Calculations on Cd₂BiAsS₆ (space group P312) with DFT (LDA) (remark: doubtful: it includes the strain energy of another functional's geometry) yield an energy relative to the P-31m order with 67% unlike pairs of -2.026 meV/atom.